The reaction O-Ni(iPr-amd)* + H2S → O-Ni(SH)* + HiPr-amd (co-reactant's ligand exchange; following O-H* + Ni(iPr-amd)2 → O-Ni(iPr-amd)* + HiPr-amd; the grafted Ni is bonded to one O and one OH of the surface; iPr-amd = N,N'-diisopropylacetamidinato) on α-cristobalite SiO2(101) with 4.9 single silanols per nm² (1.63 nm² cell) was studied in ωB97M-V//r²SCAN+rVV10 (remark: r2SCAN+rVV10 missed its lab check on barriers; a lower path may exist; a spin crossing wasn't calculated; the reference surface isn't in its lowest form; the reference surface relaxed to a lower form), where its activation energy with respect to the adsorbed reactant equals 0.92 eV, its TS energy vs. separated reactants equals 0.56 eV, its reverse activation energy from the adsorbed products equals 1.23 eV and its E_a,overall incl. desorption (largest energy increase from any state to a later one) equals 1.09 eV.